- GaAl7N8 (Cm), n-type conduction: r2SCAN + spin-orbit coupling Seebeck coefficient at 600 K (doping 1e+18 per cm³) -430 μV/K, Seebeck coefficient at 600 K (doping 1e+19 per cm³) -238 μV/K, Seebeck coefficient at 600 K (doping 1e+20 per cm³) -84 μV/K
- K2ZnGe2O6 (C2221), n-type conduction: r2SCAN + spin-orbit coupling Seebeck coefficient at 600 K (doping 1e+18 per cm³) -472 μV/K, Seebeck coefficient at 600 K (doping 1e+19 per cm³) -278 μV/K, Seebeck coefficient at 600 K (doping 1e+20 per cm³) -110 μV/K